DFT results

Crystal & System & Theory & Remark & Surface-normal component of the infrared intensity per cell [km/mol] \\
\hline
α-cristobalite SiO$_2$(101) surface with 4.9 single silanol groups per nm² & band of the antisymmetric deformation of CH3 bonded to O (4 modes per cell) at the reacting site after the step O-Hf(OMe)3* + H2S → O-Hf(OMe)2(SH)* + MeOH (earlier: Hf(OMe)4 monomer binds at O-H and loses OMe as MeOH), 1.6 nm² cell & r2SCAN+rVV10 & not checked against measurements; the product may have lower forms & 10 \\